the gas-phase dissociative electron attachment e⁻ + HfHF → HfF⁻ + H by B2GP-PLYP-D3(BJ)//ωB97X-D3(BJ) (remark: not checked against measurements) -> thermodynamic energy threshold E_thr at 0 K 2.50 eV
(Ca, Si)-codoped w-AlN with Ca on 16.7% and Si on 16.7% of cation sites, (0001) film, biaxial strain ε = +2%, one quasi-random cation arrangement in an Al32Ca8Si8N48 cell by DFT-PBEsol (remark: not checked against measurements) -> open-circuit LA velocity along c, v_L^D 9.24 km s⁻¹
amorphous InGaZnO4, O atom (of a hydroxyl; neighbours Ga at 1.88 Å (which has 4 O), Ga at 2.06 Å (6 O), In at 2.57 Å (6 O); H at 1.015 Å; 1.01 Å from the defect) at interstitial H (charge -1; as a hydroxyl; nearest metals Ga at 2.4 Å, Ga at 2.5 Å, Ga at 2.7 Å, In at 2.8 Å and Ga at 2.9 Å) by DFT-r2SCAN (remark: not checked against measurements; a learned potential made the glass; it may ionize in a larger cell; metals trap two of the electrons, and in HSE06 such forms are almost never as stable as charge +1; without the cell's charged background, about 0.2 eV higher per unit of positive charge; with the core hole its sign may differ) -> initial-state ΔBE(O 1s) vs. the O mean in the defect-free film 0.86 eV, initial-state contribution to the O 1s binding energy shift, referenced to the same atom with no defect present 1.42 eV
non-crystalline SiO2 with 4.1 surface OH groups per square nanometer, reaction O-H* + HfCl4 → O-HfCl3* + HCl at a full inhibitor layer of butanoic acid (bound by nPrCOOH + OH* → C4H7O2* + H2O; 3.4 per nm²), less one molecule per cell,, 1.45 nm² supercell, gas pressure 10 Pa by transition-state theory on optB88-vdW//r2SCAN+rVV10 (remark: not checked against measurements; an unconfirmed saddle; one patch of a glass that a learned potential made; the slab has a lower form; with estimated vibrations) -> Arrhenius activation energy of the surface reaction starting from the adsorbed state at 250 °C 0.59 eV, decadic logarithm of the rate coefficient in s⁻¹ for reaction out of the adsorbed state at 250 °C 7.4, log10 of the reverse rate constant in s⁻¹ at 250 °C 12.8, log10 γ (γ = reaction probability per collision) at 250 °C 0.0
rock salt Al0.67Sc0.33N with compensating vacancies on 4.17% of the cation sites and compensating vacancies on 4.17% of the N sites, zero stress, one Al30Sc16N46 special quasirandom structure (SQS) by r2SCAN+rVV10 (remark: this method missed its lab check) -> E − E_wz 44.3 meV per formula unit
N at the Σ9 symmetric tilt grain boundary with [1-10] tilt axis and (114) habit plane in fcc Cu, one impurity atom per 1.08 nm² by DFT-PBEsol (remark: only its sign in r2SCAN was checked against measurements; the fracture surfaces are metastable) -> Rice-Wang change in work of separation per solute atom, solute left in its as-cleaved position (negative if embrittling) -0.32 eV
amorphous In-Ga-Zn oxide (In:Ga:Zn = 3:2:1), Zn atom (bonded to 4 O at 1.95 to 2.12 Å), defect-free, quenched sample 1 by HSE06 on r2SCAN geometries (remark: such values missed their lab check; a learned potential made the glass) -> C_Q (e²qQ/h) of ⁶⁷Zn 20.1 MHz
Σ49 (853)[-111] symmetric tilt grain boundary in fcc Rh by DFT-r2SCAN -> min. Rh-Rh interatomic distance, d_min 2.47 Å
Pt_W defect in a free-standing 2H-WSe2 monolayer by r2SCAN+rVV10 -> stable defect charge q (E_F = midgap) 0.00 e
hydroxylated bixbyite-phase In2O3(111) with 3.4 × 10¹⁴ bridging OH per cm², band of the bend of OH bonded to three In (the higher in wavenumber of 2 such; one mode per cell) at the reacting site before the step O-H* + MoO2Cl2 → O-MoO2Cl* + HCl, computational cell 1.8 nm² in area by rev-vdW-DF2 (remark: such values missed their lab check in r2SCAN+rVV10) -> harmonic normal-mode frequency 638 1/cm
the gas-phase reaction InH2(SH) → InH2 + SH by a collision-limit estimate on ωB97M-V//PBE0-D3(BJ) (remark: not checked against measurements) -> log10 of an upper bound on the high-pressure rate constant in s⁻¹ at 200 °C -19.6, log10 of an upper bound on the high-pressure rate constant in s⁻¹ at 300 °C -13.2, log10 of an upper bound on the high-pressure rate constant in s⁻¹ at 400 °C -8.8
gas-phase dissociative electron attachment e⁻ + CaMe2 → CaMe⁻ + CH3 by PBE0-D3(BJ)//ωB97X-D3(BJ) (remark: not checked against measurements) -> thermodynamic energy threshold E_thr at 0 K 1.16 eV